compound; space group; method; net magnetic moment μ [μB/atom]
manganese oxide (Mn5O8); #166; r2SCAN+U; 1.00
rhodium molybdenum chloride (RhMoCl6); #13; r2SCAN+rVV10; 0.00
Mn2GeO5; Cc; r2SCAN+U+rVV10; 1.00
lutetium nickel arsenide (LuNi2As2); #139; r2SCAN meta-GGA; 0.00